Within r²SCAN, V2WCr (space group F-43m) is found to have an average volume per atom of 13.4 Å³/atom.
Within r²SCAN, the (211) facet of VMo3 (space group Fm-3m) is found to have an E_surf of 3.25 J/m^2.
Y3GaTe2 (space group Immm) was studied in r²SCAN, where its shear modulus μ equals 35 GPa and its Young's modulus of elasticity equals 89 GPa.
Cs2HgInBr6 (space group Fm-3m) was studied in r2SCAN+rVV10, where its density ρ equals 5.06 g cm⁻³, its energy above the convex hull of competing phases equals 54 meV per atom, its cohesive energy equals 2.71 eV/atom and its density of states at the Fermi level equals 0.11 per eV per atom.
The (301) surface of Y3Te2 (space group Pnma) was studied in r²SCAN, where its E_surf equals 0.79 J/m^2.
The (110) facet of ZrNbSi (space group I4/mmm) was studied in PBEsol, where its WF equals 4.08 eV.
P4ON6 (space group Pnnm) was studied in HSE06, where its calculated smallest valence-to-conduction band separation at the same k-point equals 6.36 eV, its density ρ equals 2.60 g cm⁻³ and its energy above the convex hull of competing phases equals -7 meV per atom.
Within r2SCAN+U, CaLaFeSbO6 (space group P1) is found to have a maximum longitudinal piezoelectric coefficient d33 of 2.3 pC/N, a maximum longitudinal piezoelectric constant e33 of 0.20 C/m2, a max. clamped-film piezoelectric constant e31,f of 0.29 C/m2, a piezoelectric d coefficient for hydrostatic loading of 0.6 pC/N and a highest piezoelectric charge constant in shear of 3.8 pC/N.